Simulation summary

Compound & Space group & Case & Method & Remark & Result \\
\hline
Ba-substituted polar orthorhombic Hf0.5Zr0.5O2 with Ba on 3.12% of cation sites and 1.56% of the O sites vacant to compensate it & - & film orientation (111), +3% biaxial strain, Zr16Hf15BaO63 simulation cell, one quasi-random structure & GGA-PBEsol & not checked against measurements & lattice constant a 5.330 Å; lattice constant b 5.105 Å; lattice constant c 5.130 Å \\
the reaction COH* → OH* + C* on N/Ti-terminated TiN(100) & - & - & RPBE//rev-vdW-DF2 & not checked against measurements & reaction energy (each species adsorbed separately) -0.69 eV \\
the reaction RuCp2(g) + CH3OH(g) → Ru(s) + 2 CpH(g) + HCHO(g) & - & - & optB88-vdW//rev-vdW-DF2 & this method missed its lab check, putting depositions too far uphill & electronic reaction energy 1.08 eV; reaction free energy with each gas at 1 bar (200 °C) 0.04 eV; reaction free energy with each gas at 1 bar (300 °C) -0.14 eV; reaction free energy with each gas at 1 bar (400 °C) -0.32 eV \\
amorphous In-Ga oxide (In:Ga = 1:1) & - & In atom (bonded to 6 O; 3.63 Å from the defect) at an O vacancy (charge 0; the missing O was bonded to 3 In; nearest metals In at 1.8 Å, In at 2.0 Å, In at 2.0 Å, Ga at 3.2 Å and In at 3.6 Å) & r²SCAN & such values missed their lab check, which had only other elements; a learned potential made the glass & quadrupole coupling C_Q of ¹¹⁵In -404 MHz; field-gradient asymmetry η 0.36 \\
isolated neutral Be–Ne atom pair & - & zero of energy at infinitely separated atoms, lowest electronic state obtained & scalar-relativistic ωB97M-V & not checked against measurements & interaction energy (0.25 Å apart) 639.3 eV; interaction energy (0.3 Å apart) 440.6 eV; interaction energy (0.35 Å apart) 323.2 eV; interaction energy (0.4 Å apart) 248.1 eV; interaction energy (0.45 Å apart) 191.2 eV; interaction energy (0.5 Å apart) 144.9 eV \\
formation of neutral [NiCl(OH)(H2O)4] and H⁺ from the [NiCl(H2O)5]⁺ cation in water & - & - & ωB97M-V/SMD//B3LYP-D4 with no outer waters and a literature proton hydration energy & this method missed its lab check; the method's mean absolute error on like measurements is 4.1 log units & pKa at 25 °C 11.0; standard Gibbs energy of reaction at 25 °C 62.8 kJ/mol \\
gaseous TaOBr & - & name: bromooxotantalum & binary-encounter-Bethe (BEB) theory on Hartree-Fock orbitals with an ωB97M-V threshold & not checked against measurements; Hartree-Fock's electronic state may differ from DFT's; a ground state's spin is unsure & total electron-impact ionization cross section at 10 eV 0.280 Å²; total electron-impact ionization cross section at 12 eV 0.714 Å²; total electron-impact ionization cross section at 15 eV 2.13 Å²; total electron-impact ionization cross section at 20 eV 4.59 Å²; total electron-impact ionization cross section at 30 eV 7.44 Å²; total electron-impact ionization cross section at 50 eV 9.45 Å² \\
bare (0001) face of cobalt & - & reaction [C2H5O]* + Hf(NMe2)4 → NMe2* + [C2H5O]Hf(NMe2)3 (Hf(NMe2)4 = tetrakis(dimethylamido)hafnium) at a full inhibitor layer of ethanol (bound by EtOH → C2H5O* + ½ H2; 5.4 per nm²), less one molecule per cell,, 1.47 nm² periodic slab model & r2SCAN+rVV10 & not checked against measurements; the reference layer relaxed to a lower form & reaction energy (from the separated reactants to the separated products) -0.11 eV \\
bare m-WO3(001) surface & - & ordered monolayer of the amine C18H39N (R-NH2 → RNH2*, R = octadecyl), 3.69 molecules per square nanometre, with 2 in the computational cell & rev-vdW-DF2 & not checked against measurements & reaction energy per molecule (from the uncoated surface and the gas, negative if favourable) -2.98 eV; reaction energy per area (from the uncoated surface and the gas, negative if favourable) -11.0 eV/nm² \\
clean, distorted cubic TaN(100) surface & - & F atom (in C4F2; bonded to C; one of 2 alike) of reacted hexafluorobutadiene (split into C4F2 (on N and Ta) and 4 × F (on Ta)), surface concentration Γ = 0.65 nm⁻² & r2SCAN on r2SCAN+rVV10 geometries & the thin slab distorts; the surface is metastable, as it has a lower form; other products may be lower & Bader charge of F (ground state) -0.66 e; Bader charge of F (with the core hole, counting its charge) 0.03 e; adsorbate's gain of Bader electrons with the core hole (which overstates the charge transfer) 0.81; range of the initial-state F 1s shifts over the like atoms (highest less lowest) 0.25 eV \\
Zr5Pd9P7 & Amm2 & r2SCAN structure, axes a < c < b & GGA-PBEsol & - & mean Fermi velocity 2.18 ×10⁵ m/s \\
noncentrosymmetric orthorhombic Pca2₁ polymorph of HfO2 & - & stress-free, single domain, axis 1 the long one and 3 along the polarization as counted from fluorite & HSE & not checked against measurements & piezoelectric constant d33 -1.7 pm/V; piezoelectric constant d31 -3.7 pm/V; piezoelectric constant d32 -1.5 pm/V; piezoelectric constant d15 -3.2 pm/V; piezoelectric constant d24 5.4 pm/V; piezoelectric constant d33,f of a clamped film (along c) -3.11 pm/V \\